Computed values

compound, symmetry, system, measured, theory, remark, result
PbCO2Cl, C2/m, "(110) surface, 16.6 Å film", -, HSE12s, -, theoretical direct band gap 4.738 eV
Rh₄InSn₆(0 0 1) surface, "I4̄2m, tetragonal", slab thickness = 14.5 Å, -, WC, doubtful, density of states N(E) averaged over approximately E_F ± 0.2 eV 0.380 states/eV per atom
SrAuP, "P6̄m2, hexagonal", -, -, HSE06, -, theoretical bandgap energy 0.00 eV
ScCoC2, P4/nmm, "(100) surface, 15.0 Å film", -, r2SCAN, -, density of states N(E) averaged over approximately E_F ± 0.2 eV 0.219 states/eV per atom
InGa₂Al₂B₃P₈, "P2, monoclinic", -, -, MS2, -, E_f -0.27 eV/atom
Ag₂SnTe₃(0 1 0) surface, "Fdd2, orthorhombic", slab thickness = 20.3 Å, -, PBEsol, -, electron affinity χ 4.71 eV
ZrTiTe₂Se₂, "P2/m, monoclinic", -, -, rev-vdW-DF2, -, E_f -1.02 eV/atom
Ca3La3Sn4, Amm2, "Y substituting for La (site 1 of 2), 1 in 9", -, r2SCAN, -, cell length a 4.734 Å; unit-cell edge length b 11.69 Å; unit-cell parameter c 11.63 Å; avg. dopant–NN distance (6 neighbors) 3.346 Å; change in average atomic volume -1.023 %
cubic elpasolite Cs₂KInCl₆(1 1 0) surface, -, slab thickness = 7.7 Å, -, r2SCAN, -, E_vac − E_VBM 6.80 eV
iron dinitride, "Pnnm, orthorhombic", "Zn substitutional on Fe (Zn_Fe), 1 out of 8", -, HSE06, -, energy of substitution 0.42 eV
silicon dioxide, "Ibam, orthorhombic", "Zn substitutional on Si (Zn_Si) (site 2 of 2), 1 out of 12", "undoped SiO2 (amorphous, fused silica): band gap = 8.9 eV", r2SCAN+rVV10, -, theoretical largest gap near E_F 5.359 eV; theoretical E_LUMO − E_HOMO 0.395 eV
Ba₂MgZnGe₂, "C2/m, monoclinic", -, -, HSE06, doubtful: it includes the strain energy of another functional's geometry, E_f -0.52 eV/atom
IrAl₃, "P6₃/mmc, hexagonal", "Hg substitutional on Al (Hg_Al) (3-fold site), 1.85% Hg-doped", -, HSE06, -, density of states N(E) averaged over approximately E_F ± 0.4 eV 0.156 states/eV per atom
Sc₂Hf₃N₄(101̄1) surface, "P3̄m1, trigonal", slab thickness = 8.1 Å, -, r2SCAN, -, theoretical bandgap energy 0.00 eV
SrAu2Ga2Sn, -, "(11-20) film, about 9 Å thick", -, HSE06, -, density of states N(E) averaged over approximately E_F ± 0.2 eV 0.366 states/eV per atom
ordered Zr₀.₇₅Ti₀.₂₅Se, "Fdd2, orthorhombic", -, -, PBEsol, "doubtful: the cells may differ in a second way, such as a distortion that only some of them made, so their differences needn't come from the stated change", TiSe–ZrSe mixing energy (Pnma endmembers as reference) 24.95 meV atom⁻¹
Tl2TiCl2Br4, C2/m, "(110) surface, 11.5 Å film", -, r2SCAN, -, E_vac − E_VBM 6.94 eV
Ca₄In₃, "R3̄, rhombohedral", -, -, PBEsol, -, bulk elastic modulus 35 GPa
L12 TiPd3, Pm-3m, "Na substituting for Ti, 1 in 8", -, PBEsol, -, energy of substitution 1.85 eV
hafnium diantimonide, "I4/mcm, tetragonal", "Ta substitutional on Hf (Ta_Hf), 1 out of 8", -, r2SCAN, -, density of states N(E) averaged over approximately E_F ± 0.4 eV 0.334 states/eV per atom
Co₆Al₅Ge, "Cmmm, orthorhombic", "Cu substitutional on Co (Cu_Co) (14-fold site), 8.33% Cu-doped", -, r2SCAN, -, density of states N(E) averaged over approximately E_F ± 0.4 eV 0.347 states/eV per atom; DOS spin polarization near E_F 32.29 %; net spin magnetisation per cell 6.222 Bohr magnetons; largest atomic spin magnetic moment 0.765 Bohr magnetons
NaTl₂CrCl₆(112̄0) surface, "P3̄m1, trigonal", slab thickness = 10.3 Å, -, HSE06, -, mean nearest-neighbour distance 2.549 Å; slab thickness d between the centres of the outermost atoms 10.24 Å; shortest interatomic distance d_min 2.324 Å
Sr₂ZnAl₃(0 1 0) surface, "Cm, monoclinic", slab thickness = 7.0 Å, -, PBEsol, -, WF 3.12 eV
Ir₇Rh₃(1 1 0) surface, "C2/m, monoclinic", slab thickness = 11.0 Å, -, MACE-MPA-0 (machine-learned potential), -, E_surf 2.86 J/m^2